Computed values

Q: What does hybrid DFT (HSE06) give for FeCo2Ir2ZnGa2 (P4mm)?
A: The ΔHf is -0.40 eV per atom.

Q: What does r²SCAN+rVV10 give for orthorhombic Ge3Si (Pmma, #51) (remark: doubtful: it includes the strain energy of another functional's geometry)?
A: The ΔHf is 0.01 eV per atom.

Task: estimate the PET-OMAD-S (machine-learned potential) result for monoclinic Mg2Cd4SeTe5 (Cm, #8).
Answer: ΔHf -0.57 eV per atom

Q: What does DFT (PBEsol) give for tetragonal Y2AsSb (P4/mmm, #123)?
A: The ΔHf is -1.34 eV per atom.